DFT results

According to HSE06, Ga<sub>2</sub>AlAs<sub>3</sub> (Cmc2<sub>1</sub>, orthorhombic) (uniaxial strain ε = -0.5% along [100]) has a theoretical E<sub>g</sub>^dir of 1.780 eV, a strain energy per atom of 0.248 meV per atom and an applied uniaxial stress (σ > 0 for tension) of -0.618 GPa.